Computed values

- La2PtAu [Amm2], (010) surface, 5.9 Å film: PBEsol mean distance to the nearest neighbour 2.928 Å, distance between the film's outermost nuclei 3.869 Å, shortest distance between two atoms 2.795 Å
- TiNbB2 [Amm2], (010) surface, 9.8 Å film: r2SCAN mean distance to the nearest neighbour 2.060 Å, distance between the film's outermost nuclei 8.097 Å, shortest distance between two atoms 1.749 Å
- wurtzite AlSb(10-10) surface, 3.8 Å film: PBE mean distance to the nearest neighbour 2.655 Å, distance between the film's outermost nuclei 2.008 Å, shortest distance between two atoms 2.655 Å
- hexagonal Cu3Sn(0001) surface [No. 194], 8.5 Å film: PBEsol mean distance to the nearest neighbour 2.600 Å, distance between the film's outermost nuclei 6.726 Å, shortest distance between two atoms 2.552 Å
- L12 FeNi3(111) surface, 6.0 Å film: PBEsol mean distance to the nearest neighbour 2.436 Å, distance between the film's outermost nuclei 3.985 Å, shortest distance between two atoms 2.430 Å
- orthorhombic TiMo(010) surface [No. 67], 6.8 Å film: LDA mean distance to the nearest neighbour 2.572 Å, distance between the film's outermost nuclei 4.484 Å, shortest distance between two atoms 2.542 Å
- SrCl2, (010)-cut slab, about 13 Å thick, with Br for the outermost Cl: PBEsol mean distance to the nearest neighbour 2.868 Å, height between the outermost atoms 12.40 Å, distance from a replaced site to the nearest atom of the rest of the film 2.934 Å
- WMoSi4 [C2/m], (100) surface, 15.7 Å film: PBE mean distance to the nearest neighbour 2.579 Å, distance between the film's outermost nuclei 14.26 Å, shortest distance between two atoms 2.531 Å
- tetragonal ThCu2Si2(100) surface [No. 129], 6.1 Å film: r2SCAN mean distance to the nearest neighbour 2.513 Å, distance between the film's outermost nuclei 4.398 Å, shortest distance between two atoms 2.350 Å
- cubic ScTaFe2(110) surface [No. 225], 4.3 Å film: PBEsol (remark: doubtful) mean distance to the nearest neighbour 2.437 Å, distance between the film's outermost nuclei 2.813 Å, shortest distance between two atoms 2.383 Å
- rhombohedral SnCdSSe [No. 160], atomically thin sheet, 3 layers: rVV10 mean distance to the nearest neighbour 2.641 Å, height between the outermost atoms 20.85 Å, mean spacing of the layers 7.922 Å
- Sc2AlN3, (001)-cut slab, about 13 Å thick, with In for the outermost Sc: PBE mean distance to the nearest neighbour 2.123 Å, height between the outermost atoms 11.01 Å, distance from a replaced site to the nearest atom of the rest of the film 2.214 Å
- rutile VO2(100) surface, 9.1 Å film: PBEsol mean distance to the nearest neighbour 1.831 Å, distance between the film's outermost nuclei 8.784 Å, shortest distance between two atoms 1.746 Å
- WAs2 [C2/m], (100) surface, 11.9 Å film: PBEsol mean distance to the nearest neighbour 2.552 Å, distance between the film's outermost nuclei 10.29 Å, shortest distance between two atoms 2.491 Å
- orthorhombic ordered Y2Se0.5S0.5Te2(100) surface [No. 44], 4.4 Å film: LDA mean distance to the nearest neighbour 2.818 Å, distance between the film's outermost nuclei 3.643 Å, shortest distance between two atoms 2.537 Å
- HfSi2, (001)-cut slab, about 9 Å thick, with Ta for the outermost Hf: PBEsol mean distance to the nearest neighbour 2.512 Å, height between the outermost atoms 7.593 Å, distance from a replaced site to the nearest atom of the rest of the film 2.532 Å